{"compound": "the reaction HCOOH* → CHOH* + O* on Mo(110) precovered with 1.7 PhEt per nm²", "system": "1.75 nm² cell, PhEt: ethylbenzene", "method": "rev-vdW-DF2", "remark": "not checked against measurements; the search may have missed a lower arrangement of the layer", "ΔE_rxn (species adsorbed separately) [eV]": -1.07}
{"compound": "Cu₂O(100) with 5.6 bridging OH per 100 Å² (model for the native oxide on copper)", "system": "reaction [C2H3O2]* + Ru(EtCp)2 → EtCp* + [C2H3O2]Ru(EtCp)* (Ru(EtCp)2 = bis(ethylcyclopentadienyl)ruthenium) at a full inhibitor layer of acetic acid (bound by AcOH + OH* → C2H3O2* + H2O; 5.6 per nm²), less one molecule per cell,, 1.43 nm² surface unit cell", "method": "r2SCAN+rVV10", "remark": "not checked against measurements", "reaction energy to the adsorbed products, relative to the separated reactants [eV]": 1.89}
{"compound": "surface reaction CH₃C(CH)O_ads → CH₃C(C)O_ads + H_ads on single-crystal Ru(101̄5)", "method": "optB88-vdW//rev-vdW-DF2", "remark": "not checked against measurements", "ΔE_rxn (species adsorbed separately) [eV]": -0.74}
{"compound": "clean Cu(111)", "system": "reaction SiMe3(NEt2) → SiMe3* + NEt2* (SiMe3(NEt2) = (diethylamino)trimethylsilane), 0.88 nm² surface unit cell", "method": "r2SCAN+rVV10", "remark": "not checked against measurements", "annealed-surface reaction energy, separated reactants to adsorbed products [eV]": -0.63}
{"compound": "native cobalt oxide, modelled as wurtzite CoO(0001) with 5.7 bridging OH/nm²", "system": "reaction [C2H3O2]* + MoCl5 → Cl* + [C2H3O2]MoCl4* at a full inhibitor layer of acetic acid (bound by AcOH + OH* → C2H3O2* + H2O; 5.7 per nm²), less one molecule per cell,, 1.40 nm² surface unit cell", "method": "HSE06-D3(BJ)//r2SCAN+rVV10", "remark": "not checked against measurements; other bonds change too", "reaction energy to the adsorbed products, relative to the separated reactants [eV]": -0.47}
{"compound": "dissociation of adsorbed SiClCH₂CHCH₂ into adsorbed SiCH₂CHCH₂ and Cl on the Co/Si-terminated CoSi(100) surface", "method": "rev-vdW-DF2", "remark": "not checked against measurements", "ΔE_rxn (species adsorbed separately) [eV]": 0.28}
{"compound": "silicon (100)-(2×1) with a single fluorine on each dimer atom", "system": "etch step (*Ge)SiF3 + HF(g) → *GeH + SiF4(g) (HF breaking the last Si-Ge back bond; once the site has reacted with 2 F2; Ge in place of two of the site's Si neighbours), surface unit cell of 1.18 nm²", "method": "rev-vdW-DF2//r2SCAN+rVV10", "remark": "not checked against measurements; other bonds change too", "net reaction energy including product desorption, relative to the separated reactants [eV]": -1.18, "energy of the adsorbed products relative to the separated reactants, before desorption [eV]": -1.49, "E_des of the gaseous product [eV]": 0.30}
{"compound": "the reaction Al(CH3)Cl2* → Al(CH3)Cl* + Cl* on Rh(111)", "method": "optB88-vdW//rev-vdW-DF2", "remark": "this method puts whole depositions too far uphill", "ΔE_rxn (species adsorbed separately) [eV]": -0.13}
{"compound": "clean W(110)", "system": "reaction HfCp2Me2 → Hf(C5H5)2Me* + Me* (HfCp2Me2 = bis(cyclopentadienyl)dimethylhafnium) at a full inhibitor layer of pyridine (bound by pyridine → C5H4N* + ½ H2; 4.7 per nm²), less one molecule per cell,, 1.48 nm² surface unit cell", "method": "optB88-vdW//r2SCAN+rVV10", "remark": "not checked against measurements; a product has no bond to the surface, and might desorb", "reaction energy to the adsorbed products, relative to the separated reactants [eV]": 0.44}
{"compound": "the reaction AlH(Cp)* → Al(Cp)* + H* on Al-terminated Al3Ta(110)", "method": "rev-vdW-DF2", "remark": "this method puts whole depositions too far uphill", "ΔE_rxn (species adsorbed separately) [eV]": 0.58}
{"compound": "SiBrI₂* dissociation into SiI₂* and Br* on the Si-terminated C49-TiSi₂(021) surface (a < c < b)", "method": "optB88-vdW//rev-vdW-DF2", "remark": "not checked against measurements; the surface itself rearranges; an adsorbate has partly split", "ΔE_rxn (species adsorbed separately) [eV]": -0.51}
{"compound": "α-cristobalite SiO2(101) with 4.9 single silanols per nm²", "system": "reaction O-H* + SiMe3(NC4H8) → O-SiMe3* + pyrrolidine (first ligand exchange), 1.63 nm² cell", "method": "ωB97M-V//r2SCAN+rVV10 with a CCSD(T) cluster correction", "remark": "not checked against measurements; the by-product is still bonded", "E(adsorbed products) − E(separated reactants), before desorption [eV]": -0.63}
{"compound": "NbBr₅(a) + H(a) → NbBr₄(a) + HBr(a) on NbSi₂(101̄2) (Si-terminated)", "method": "RPBE//rev-vdW-DF2", "remark": "this method puts whole depositions too far uphill", "ΔE_rxn (species adsorbed separately) [eV]": 0.50}
{"compound": "bare TiN(100) surface", "system": "reaction Ru(tmm)(CO)3 → Ru(tmm)(CO)2* + CO* (Ru(tmm)(CO)3 = tricarbonyl(trimethylenemethane)ruthenium) at a full inhibitor layer of methanethiol (bound by MeSH → CH3S* + ½ H2; 6.2 per nm²), less one molecule per cell,, 1.78 nm² surface unit cell", "method": "optB88-vdW//r2SCAN+rVV10", "remark": "not checked against measurements; other bonds change too", "reaction energy to the adsorbed products, relative to the separated reactants [eV]": 0.64}
{"compound": "non-crystalline Si₃N₄ with 4.3 surface NH₂ and 4.3 surface NH per square nanometer", "system": "reaction N-H* + RuCpEt(CO)2 → N-RuEt(CO)2* + CpH (RuCpEt(CO)2 = dicarbonyl(cyclopentadienyl)(ethyl)ruthenium) at a full inhibitor layer of acetylacetone (enol) (bound by Hacac + NH2* → C5H7O2* + NH3; 3.4 per nm²), less one molecule per cell,, 1.16 nm² surface unit cell", "method": "optB88-vdW//r2SCAN+rVV10", "remark": "not checked against measurements; its edge-sharing tetrahedra may be unusually reactive; one patch of a glass that a learned potential made; the separated products may be too high; the slab has a lower form", "energy of the separated products relative to the separated reactants [eV]": 1.60}
{"compound": "reaction SiClI2* → SiI2* + Cl* on Si-terminated ZrSi2(021) (axes c < a < b)", "method": "optB88-vdW//rev-vdW-DF2", "remark": "not checked against measurements", "ΔE_rxn (species adsorbed separately) [eV]": -0.67}
{"compound": "the reaction CHCHCH2O* + O* → CCHCH2O* + OH* on Co(0001)", "method": "optB88-vdW//rev-vdW-DF2", "remark": "not checked against measurements", "ΔE_rxn (species adsorbed separately) [eV]": 0.02}